Calculated properties

Q: What does DFT-r2SCAN give for Ba3MgZn7 (space group Cmcm)?
A: The shortest Zn–Zn bond length is 2.47 Å, the minimum Mg–Zn interatomic distance is 3.03 Å and the minimum Ba–Zn interatomic distance is 3.46 Å.

Task: estimate the DFT-r2SCAN result for Y4Pd3Si (space group Pmm2).
Answer: heat of formation -0.89 eV atom⁻¹